First-principles data

| crystal | symmetry | method | net spin moment [μ_B/atom] |
|---|---|---|---|
| PdV₂O₆ (palladium vanadium oxide) | P1̄ | r2SCAN+U | 0.00 |
| BaCa₂Al₂Si₂ (barium calcium aluminum silicide) | Immm | DFT (r2SCAN) | 0.00 |